{"compound": "H_i defect in amorphous Ga-Zn oxide, cation ratio Ga:Zn = 2:1", "system": "N = 6 sites, environment 1 Ga + 1 Zn, mean", "method": "HSE06", "remark": "a learned potential made the glass; probably too shallow; leaves out levels buried in the valence band", "position of the filled H Kohn–Sham state relative to the CBM at charge -1 [eV]": -2.53}